First-principles data

crystal	case	functional	remark	Gibbs energy barrier at 25 °C (largest rise from the reactants or any minimum reached first) [kJ/mol]	log10 of the Eyring rate per bond in s⁻¹ (25 °C, 1 mol/L of preassociated etchant)
splitting of GeH(SiH3)(OH)-SiH3 (model cluster for SiGe) at its Ge–Si bond by the OH⁻ anion together with the N(CH3)4⁺ cation in aqueous medium	explicit solvation by 3 extra waters, 1 molar etchant in preassociated form, direct channel, not via an adduct	ωB97M-V/C-PCM//B3LYP-D4	this method missed its lab check; ωB97M-V's barriers for Ge and SiGe are far above those from measured etch rates	78.6	-1.0